Calculated properties

Compound, Symmetry, System, Theory, Result
Bi₂CuAuO₂Se₂, #115, -, r²SCAN, cell length a 3.928 Å; c lattice constant 9.462 Å; calculated density 9.877 g/cm^3; average nearest-neighbor distance 2.506 Å
PdNb2Te6, C2/m, -3% uniaxial strain along [010], HSE06, electronic density of states near the Fermi level (within about 0.2 eV) 0.169 states/eV per atom